With r2SCAN, we obtain for the (10-10) surface of Sc2S3 in R-3c (7.4 Å film) a surface energy per unit area of 0.58 J/m2.
Calculations on the (001) surface of Tl2CdGeS4 in I-42m (16.2 Å film) with r2SCAN yield a surface energy per unit area of 0.85 J/m2.
Calculations on a (010) slab of Cu2NiSc3 in #65 (thickness t = 6.7 Å) with MACE-MPA-0 (machine-learned potential) yield a surface energy per unit area of 1.26 J/m2.
Calculations on a (110) slab of ZnRhSb in #216 (thickness t = 8.6 Å) with HSE06 (remark: doubtful: it includes the strain energy of another functional's geometry) yield a surface energy per unit area of 1.00 J/m2.
With HSE06, we obtain for a (010) slab of Ga5NiSc6 in #65 (thickness t = 20.8 Å) (remark: doubtful: it includes the strain energy of another functional's geometry) a surface energy per unit area of 1.17 J/m2.
With HSE06, we obtain for a (110) slab of W3Ta2 in #123 (thickness t = 9.0 Å) (remark: doubtful: it includes the strain energy of another functional's geometry) a surface energy per unit area of 3.33 J/m2.
With PBEsol, we obtain for a (001) slab of CrLiGe2O6 in #15 (thickness t = 5.1 Å) a surface energy per unit area of 1.29 J/m2.
Calculations on a (110) slab of PdMg5 in #123 (thickness t = 9.1 Å) with r²SCAN+SOC (remark: doubtful: it includes the strain energy of another functional's geometry) yield a surface energy per unit area of 0.89 J/m2.
With PBEsol, we obtain for a (110) slab of strontium hexafluorogermanate in #225 (thickness t = 11.9 Å) a surface energy per unit area of 0.52 J/m2.
With PET-OMat-S (machine-learned potential), we obtain for the (11-20) surface of In4AlN3P2 in R3m (3.7 Å film) a surface energy per unit area of 0.32 J/m2.
Calculations on the (100) surface of SrAs in Immm (11.4 Å film) with PBEsol yield a surface energy per unit area of 0.68 J/m2.
With HSE06, we obtain for a (10-10) slab of Hg3Y in #194 (thickness t = 11.3 Å) (remark: doubtful: it includes the strain energy of another functional's geometry) a surface energy per unit area of 0.84 J/m2.
With vdW-DF3-opt1, we obtain for the (11-20) surface of MoN2 in P-6m2 (11.5 Å film) (remark: doubtful: it includes the strain energy of another functional's geometry) a surface energy per unit area of 3.47 J/m2.
With r²SCAN+D3(BJ)-ATM, we obtain for a (11-20) slab of VTaHfC2 in #160 (thickness t = 6.2 Å) a surface energy per unit area of 3.49 J/m2.
Calculations on the (010) surface of Ca2AuGe2 in C2/m (8.9 Å film) with vdW-DF3-opt1 (remark: doubtful: it includes the strain energy of another functional's geometry) yield a surface energy per unit area of 1.14 J/m2.
With r2SCAN, we obtain for a (100) slab of AuAsO4 in #82 (thickness t = 12.1 Å) a surface energy per unit area of 0.45 J/m2.